First-principles data

We ran HSE06@PBE on wurtzite ZnO [P63mc] (-1.5% biaxial strain in the (11-20) plane) and found that its calculated E_gap is 2.46 eV. Experiment gives unstrained ZnO (P63mc) a band gap of 3.2 eV (300 K).
We ran revPBE on cubic KCaHfNbO6 [F-43m] and found that its calculated E_gap is 2.58 eV.
We ran DFT (PBEsol) on InBNSb [P3m1] (+2.4% biaxial strain in the (0001) plane) and found that its average volume per atom is 17.9 Å^3/atom.
When TiTaNbMo3 [Cmm2] (+2.25% shear strain between [001] and [010]) is calculated with DFT-LDA, the calculated E_gap is 0.00 eV.
We ran DFT (PBEsol) on W4AlN5 [I4/m] (at 3 GPa) and found that its calculated E_gap is 0.00 eV.
When trigonal TiSnSe3Te [P3m1] is calculated with PBE+D3(BJ), the D(E) averaged from about 0.2 eV below to about 0.2 eV above EF is 0.194 states/eV per atom.
When Gd3Ir7Au2 [R-3m] is calculated with PBE+U, the unit-cell parameter a is 5.390 Å and the cell length c is 26.56 Å.
When NaMnF5 [C2/c] is calculated with r2SCAN meta-GGA, the calculated k-mesh bandgap (can be wider than the actual bandgap, values under 0.1 eV given as 0) is 1.12 eV.
When trigonal ZrSnS3Se [P3m1] (at p = 3 GPa) is calculated with GW (G0W0 from PBE), the calculated E_gap is 0.86 eV.
We ran rev-vdW-DF2 on trigonal GeSe2 (germanium diselenide) [P-3m1] and found that its elastic stiffness coefficient c13 is 20.95 GPa, its elastic stiffness coefficient c33 is 26.46 GPa, its elastic stiffness coefficient c44 is 9.23 GPa and its ν (Hill average) is 0.297.
We ran DFT (PBEsol) on trigonal In2AlP2As [P3m1] and found that its ΘD (elastic) is 316.0 K and its harmonic average of the effective mass of holes over crystal directions is 0.144 m₀.
When tetragonal Ag4SbAs [P4mm] (+3% [100] uniaxial strain, lateral dimensions fixed) is calculated with DFT (PBE), the mean nearest-neighbour (NN) spacing is 2.793 Å, the shortest Sb–X distance (X in the first shell) is 2.774 Å and the d_max from Sb to its first coordination shell is 3.057 Å.
When trigonal WTaS4 [P-3m1] is calculated with vdW-DF-cx, the average volume per atom is 18.2 Å^3/atom.
When In2PAs [Cm] is calculated with CHGNet 0.3.0 (machine-learned potential), the average volume per atom is 28.0 Å^3/atom.
We ran HSE06 hybrid DFT on orthorhombic HfTiO4 (hafnium titanate) [Cmmm] (same cell size and shape as GeTiO4) and found that its calculated E_gap is 4.10 eV. Measurements on HfTiO4 (orthorhombic, Pbcn) find an optical gap of 3.42 eV (film, annealed, indirect allowed transition, XPS Hf:Ti 0.38:0.62, optical absorption).
We ran DFT (PBEsol) on a 2D sheet of PbTiCl3I3 (-1.6% equibiaxial in-plane strain) and found that its EA is 5.05 eV.
We ran HSE06@PBE on a sheet of MoSe2 and found that its calculated E_gap is 1.93 eV.
When rhombohedral Sn3GeTe3Se [R3m] ((0001) in-plane biaxial strain of -2%) is calculated with r2SCAN meta-GGA, the average volume per atom is 31.2 Å^3/atom.
We ran PET-MAD-S 1.6 (machine-learned potential) on cubic Lu2AgTl [Fm-3m] (at p = 1.5 GPa) and found that its average volume per atom is 23.1 Å^3/atom.
When trigonal Hf2Zr4CO5 [P3m1] is calculated with DFT (PBEsol), the D(E) averaged from about 0.4 eV below to about 0.4 eV above EF is 0.406 states/eV per atom.
We ran HSE06@PBE on monoclinic CsLuC2O6 [C2/c] (-1% uniaxial deformation along [100]) and found that its calculated E_gap is 6.54 eV.
When TaNbP2 [C2] is calculated with AM05 (remark: doubtful: it includes the strain energy of another functional's geometry), the ΔEf is -1.06 eV per atom.
We ran PET-OMat-S (machine-learned potential) on tetragonal WSO6 [I4/mmm] (at p = 7.5 GPa) and found that its average volume per atom is 11.0 Å^3/atom.
We ran r2SCAN meta-GGA on tetragonal CeAgCuGe2 [I-4m2] and found that its maximum atom-resolved spin moment is 0.899 μB.